With r²SCAN+rVV10, we obtain for the reaction W-O + NH3 → W-NH2 + H-O of one molecule with one W-O bond in glassy WO3 (unreacted host alone, at one 1.94 Å bond selected for a low saddle-point energy, between the attacked W (bonded to 5 O) and the leaving O (bonded to 2 W, bond angle 105°)) (remark: a learned potential made the glass; its cells are open ones, with large voids) an attacked-W Bader charge of 3.01 e and a net Bader charge on the departing O of -1.04 e.